compound  space group  case  functional  result
Hf3TiS4Se4  P-3m1  +0.5% biaxial strain in the (0001) plane  vdW-DF-cx  density of states N(E) averaged over approximately EF ± 0.4 eV 0.163 states/eV per atom
C₁₄H₄Te₁₂  P-1, no. 2  at 4.5 gigapascals  r²SCAN+rVV10  density of states N(E) averaged over approximately EF ± 0.4 eV 0.104 states/eV per atom
Ag13 In3  Amm2, no. 38  -  hybrid DFT (HSE06)  density of states N(E) averaged over approximately EF ± 0.4 eV 0.261 states/eV per atom
Ag5 Cr1  Cmmm, no. 65  magnetic ordering: 120° spiral  DFT (LDA)  density of states N(E) averaged over approximately EF ± 0.4 eV 0.392 states/eV per atom; maximum local spin moment 3.639 μB; total energy with respect to the solution started from parallel spins -1.147 meV per Cr atom
Ge1 Mn3 Sn2  P6/mmm, no. 191  in the ferromagnetic phase  optB88-vdW  density of states N(E) averaged over approximately EF ± 0.4 eV 0.706 states/eV per atom; spin polarization ratio near the Fermi energy -9.98 %; maximum local spin moment 2.376 μB
Mo3 Se4 Te4 V1  Pm, no. 6  -4.5% axial strain in the [010] direction  r²SCAN+rVV10  density of states N(E) averaged over approximately EF ± 0.4 eV 0.372 states/eV per atom; E_strain 19.58 meV atom⁻¹; axial stress under uniaxial loading (tensile positive) -5.938 GPa
Cu1 Pt4 Rh1 Ti6  Fmmm, no. 69  -  HISS  density of states N(E) averaged over approximately EF ± 0.4 eV 0.738 states/eV per atom
Se  Cmme  at 3 GPa  optB88-vdW  density of states N(E) averaged over approximately EF ± 0.4 eV 0.300 states/eV per atom